Formula; Case; Functional; Remark; +2/+1 trap level above the In0.5Ga0.5As valence band edge [eV]; +1/0 trap level above the In0.5Ga0.5As valence band edge [eV]
As on Ga's site near the interface of Al2O3 on As-terminated In0.5Ga0.5As(001); 8.4 Å into the In0.5Ga0.5As from interface 2, the lower As-terminated (001) face of In0.5Ga0.5As against Al2O3, at a site bonded to 4 As; DFT-r2SCAN; "one site in one model; one charge is only metastable; the same calculation in HSE06 missed its lab check"; -0.07; 0.22